Simulation summary

Calculations on Ag₆Zn₂In (C2/c) with r²SCAN yield a per-atom electron population of the occupied Ag(4d) states of 9.8, an Ag 4d-band center vs. EF (occupied states) of -5.20 eV, a per-atom electron population of the occupied Zn(3d) states of 10, a Zn 3d-band center vs. EF (occupied states) of -7.78 eV, a per-atom electron population of the occupied In(5s) states of 1.4 and an In 5s-band center vs. EF (occupied states) of -5.91 eV.

Calculations on the 193Ir Mössbauer spectrum of K₃IrO₄ (I4/mmm) with r²SCAN yield an isomeric shift of iridium referred to Ir metal of 2.85 mm/s.